Within PBE+D2, the (010) surface of ZrTiO4 in P21212 (10.3 Å film) is found to have an electron affinity (EA) of 3.78 eV. Within DFT-PBEsol, a neutral silicon monovacancy (V(Si)) (site 4 of 6) in ordered Zr0.25Ti0.75Si2 in Cm (supercell size: 24 atoms) is found to have an electronic density of states near the Fermi level (within about 0.4 eV) of 0.337 states/eV per atom. A neutral germanium monovacancy (V(Ge)) (site 2 of 3) in ordered Ge0.75Si0.25 in P-6m2 (32-atom simulation cell, Ge-rich chemical potentials) was studied in DFT-r2SCAN, where its formation energy equals 2.55 eV. Within DFT-r2SCAN, a sheet of In4Te2SeS is found to have a calculated electronic band gap of 1.41 eV. Cd4HgS5 in I-4m2 was studied in Stillinger-Weber (force field), where its volume per atom equals 24.9 Å^3/atom. Within DFT-PBEsol, a NbTiGe2Si2(100) slab in C2 (film 8.5 angstroms in thickness) is found to have an E_vac − EF of 4.29 eV. PtNa2H4 in I4/mmm was studied in HSE06@PBE, where its calculated electronic band gap equals 3.21 eV. Within DFT-PBE, SnRhLa in P-62m is found to have a volume per atom of 23.6 Å^3/atom. ZrWO5 in Pm was studied in MACE-MPA-0 (machine-learned potential), where its volume per atom equals 14.5 Å^3/atom. A sheet of LiOH in P4/nmm (3 layers) was studied in HSE06@PBE, where its calculated electronic band gap equals 5.53 eV. Cl substituting for Se (site 1 of 4) in SiSe2 in P21/c (6.25% Cl) was studied in r2SCAN+D3(BJ), where its a-axis length equals 6.306 angstrom, its b equals 17.32 angstrom, its lattice parameter c equals 6.212 angstrom, its mean distance between the dopant and its 2 nearest neighbours equals 2.632 angstrom and its volumetric strain based on volume per atom equals 2.033 %. a SnMn3(0001) slab in P6_3/mmc (film 6.4 angstroms in thickness) was studied in DFT-PBEsol, where its electronic density of states near the Fermi level (within about 0.2 eV) equals 1.351 states/eV per atom, its spin polarization P close to the Fermi level equals -2.43 % and its maximum spin magnetic moment on a single atom equals 2.359 μB. Within DFT-PBEsol, a (001) film of WMo2Si6 (about 10 Å thick ({100} on the underlying tetragonal axes), with Ti for the outermost Mo) (remark: doubtful) is found to have a maximum spin magnetic moment on a single atom of 0.213 μB. Within MACE-MPA-0+D3(BJ) (machine-learned potential), a neutral bismuth-on-barium antisite defect (Bi(Ba)) (site 2 of 2) in BiBa2SbO4Cl2 in Amm2 (30-atom host supercell, chemical potentials taken from the elemental phases) is found to have a formation energy of 3.85 eV. Within EAM (force field), the (010) surface of Co2AgCu in Cm (5.2 Å film) is found to have a surface energy per unit area of 1.63 J/m^2. A (110)-oriented film of CoSi2 (cobalt disilicide) (about 9 Å thick, with molybdenum in place of the outermost silicon) was studied in optB88-vdW, where its electronic density of states near the Fermi level (within about 0.2 eV) equals 0.933 states/eV per atom, its spin polarization P close to the Fermi level equals -7.92 % and its maximum spin magnetic moment on a single atom equals 0.159 μB. Sn2SiGeO8 in Pmmm was studied in DFT-r2SCAN, where its maximum phonon frequency at Γ (simulation cell) equals 895.9 1/cm. Within DFT (LDA), an isolated sheet of SnZrS4 in C2/m (layer count 2) (remark: doubtful) is found to have an E_vac − EF of 6.59 eV. Within DFT-r2SCAN, a HfTi2CN2(010) slab in Imm2 (film 4.3 angstroms in thickness) is found to have an average nearest-neighbor distance of 2.096 angstrom, a z_max − z_min of the slab's atomic positions of 2.366 angstrom and a shortest nearest-neighbor distance of 2.075 angstrom. Within DFT-PBEsol, GeSnO4 in C2 is found to have a formation enthalpy of -1.51 eV/atom. Within DFT-PBEsol, the (010) surface of HfSnO4 in P21/m (6.9 Å film) is found to have an ionisation energy of 6.96 eV. A neutral aluminum-on-titanium antisite defect (Al(Ti)) in Al5Ti2 in R-3m (28-atom simulation cell, Ti-rich chemical potentials) was studied in optB88-vdW (remark: doubtful: it includes the strain energy of another functional's geometry), where its formation energy equals -0.61 eV. Within DFT (LDA), a neutral zirconium monovacancy (V(Zr)) (8-fold site) in Zr3GeO8 in I-42m (24-atom host supercell, chemical potentials taken from the elemental phases) (remark: doubtful: it includes the strain energy of another functional's geometry) is found to have a formation energy of 18.09 eV. The (010) surface plane of Ga (gallium) in Cmce (film 15.3 angstroms in thickness) was studied in DFT-PBEsol, where its average nearest-neighbor distance equals 2.580 angstrom, its z_max − z_min of the slab's atomic positions equals 13.53 angstrom and its shortest nearest-neighbor distance equals 2.530 angstrom. Within DFT-PBEsol, an ordered W0.5Mo1.5N(100) slab in Imm2 (film 8.4 angstroms in thickness) is found to have an E_vac − EF of 4.12 eV. The (010) surface of Pb5Se2Te3 in C2/m (9.5 Å film) was studied in revPBE, where its electron affinity (EA) equals 3.49 eV. Within DFT-PBE, CsCl-type RuTi is found to have an electronic density of states near the Fermi level (within about 0.4 eV) of 0.297 states/eV per atom. Ga3Sb2P in Imm2 was studied in PBE+D3(BJ), where its volume per atom equals 25.6 Å^3/atom. Within PET-OMAD-S (machine-learned potential), a germanium-for-aluminum substitution (Ge(Al)) (12-fold site) in Al11La3 in C2/m (1 out of 22) is found to have a ΔE_sub of -0.35 eV. ordered Sb2Se1.5Te1.5 in C2/m was studied in SevenNet-l3i5+D3(BJ) (machine-learned potential), where its volume per atom equals 28.7 Å^3/atom. Within DFT-r2SCAN, a neutral nitrogen interstitial defect (N(i)) in AlB2-type niobium diboride in P6/mmm (supercell size: 24 atoms) is found to have a largest displacement of a host atom of 0.297 angstrom. Within DFT-r2SCAN, CrTi2N3 in Immm is found to have a net magnetization of 0.34 μB per atom.